DFT results

## TaN (space group Fm-3m), in shear on (110) along [1-10], other stresses relaxed
r²SCAN results
remark: in r2SCAN the structure is unstable, or nearly so, even before it's strained
d_min(Ta–N) at peak stress (neighbor pairs of the unstrained lattice): 2.11 Å
maximum Ta–N bond length at peak stress (bonds as defined in the unstrained crystal): 2.39 Å